First-principles data

According to r2SCAN, Ru4Nb3Ta (010) (Cmmm) (5.9 Å thick film) has a computed bandgap of 0.00 eV.
According to r2SCAN, B substituting for C (next to 1 Nb and 3 Si) in NbSi2C3 (P3m1) (1 in 12) has a lattice constant a of 3.185 Å, a c of 8.056 Å, a ⟨dNN⟩ (dopant site, 4-fold coordination) of 2.033 Å and a ΔV/V (per-atom volumes) of 1.334 %.